Q: What does a search for surface states (r²SCAN) give for GaMg2PN4 (Pmn21) (remark: may differ on a face or cut of like energy)?
A: The surface band gap (semilocal DFT) is 2.66 eV.